Simulation summary

| Compound | Space group | Functional | Calculated band gap [eV] |
|---|---|---|---|
| F$_{2}$FeNbNiO$_{4}$ | Pm | r²SCAN+U | 2.33 |